trigonal Bi2FeBa3O9 [P-3m1, no. 164], [11-20], [1-100] shear strain component = +4.5% | HISS | electronic DOS in a window of about ±0.4 eV centered on the Fermi energy 0.058 states/eV per atom | near-E_F spin polarization -37.64 % | highest spin moment of any atom 4.171 Bohr magnetons | E(ε) − E(0) 7.616 meV/atom | shear component of the stress tensor 3.729 GPa
orthorhombic Zn3Ni3Pt3Zr2Hf [Imm2, no. 44] | HSE06 | electronic DOS in a window of about ±0.4 eV centered on the Fermi energy 0.485 states/eV per atom
orthorhombic Rh3FeMn2Zr6 [Cmmm, no. 65] | HSE06 | electronic DOS in a window of about ±0.4 eV centered on the Fermi energy 0.343 states/eV per atom | max. Γ phonon freq. (computed cell) 276.9 1/cm
NiPTe [P3m1] | r2SCAN+rVV10 | electronic DOS in a window of about ±0.4 eV centered on the Fermi energy 0.413 states/eV per atom
orthorhombic Pd2Hf [Fmmm, no. 69] | r²SCAN | electronic DOS in a window of about ±0.4 eV centered on the Fermi energy 0.511 states/eV per atom
orthorhombic InCuAuY [Imm2, no. 44] | LDA | electronic DOS in a window of about ±0.4 eV centered on the Fermi energy 0.390 states/eV per atom
Zr2GaN [Cm] | HSE06 | electronic DOS in a window of about ±0.4 eV centered on the Fermi energy 0.309 states/eV per atom
orthorhombic Zn3Co6Si2Ge [Cmmm, no. 65], +2% (001) biaxial strain, out-of-plane dimension fixed | r²SCAN | electronic DOS in a window of about ±0.4 eV centered on the Fermi energy 0.563 states/eV per atom | E(ε) − E(0) 11.66 meV/atom | mean in-plane stress σ_∥ (positive = tensile) 8.228 GPa
AgIn2 [Fm-3m] | r2SCAN+rVV10 | electronic DOS in a window of about ±0.4 eV centered on the Fermi energy 0.362 states/eV per atom
tetragonal Pd3La4O8 [I4/mmm, no. 139], (001) plane strained biaxially by -0.8% | PBEsol | electronic DOS in a window of about ±0.4 eV centered on the Fermi energy 0.154 states/eV per atom | E(ε) − E(0) 2.438 meV/atom | mean in-plane stress σ_∥ (positive = tensile) -3.376 GPa
trigonal Al3Fe2 [P-3m1, no. 164] | PBEsol+SOC | electronic DOS in a window of about ±0.4 eV centered on the Fermi energy 0.717 states/eV per atom | highest spin moment of any atom 1.781 Bohr magnetons | maximum magnitude of the site-projected orbital moment 0.078 Bohr magnetons
V2FeW [P4/mmm] | PBEsol | electronic DOS in a window of about ±0.4 eV centered on the Fermi energy 0.898 states/eV per atom | max. Γ phonon freq. (computed cell) 338.4 1/cm | enthalpy of mixing ΔH_mix from the Pm-3m end members VW and VFe 30.61 meV/atom
monoclinic Sn4AuCuPd4 [C2/m, no. 12] | rev-vdW-DF2 | electronic DOS in a window of about ±0.4 eV centered on the Fermi energy 0.301 states/eV per atom
orthorhombic ZnLaAs [Cmcm, no. 63] | r2SCAN+SOC | electronic DOS in a window of about ±0.4 eV centered on the Fermi energy 0.357 states/eV per atom
monoclinic In2CdCo6Sc3 [C2/m, no. 12] | HSE06 | electronic DOS in a window of about ±0.4 eV centered on the Fermi energy 0.302 states/eV per atom
trigonal AlVTi2C2 [P3m1, no. 156] | rMS-RPBEl | electronic DOS in a window of about ±0.4 eV centered on the Fermi energy 0.358 states/eV per atom